DFT results

Calculations on TeSeO6 [Pmma] (on the lattice of WSeO6) with DFT-r2SCAN (remark: doubtful) yield an electronic density of states near the Fermi level (within about 0.4 eV) of 0.372 states/eV per atom.
Calculations on Li2La2Ti3O10 [I4/mmm] with PET-OMAD-S (machine-learned potential) yield an average volume per atom of 11.4 Å3/atom.
With RPBE, we obtain for VMo2Si6 [Fmmm] (+3% biaxial strain in the (100) plane, other dimensions held) an electronic density of states near the Fermi level (within about 0.2 eV) of 0.371 states/eV per atom.
Calculations on antifluorite potassium chlorostannate with HSE06@PBE yield a calculated bandgap of 3.78 eV.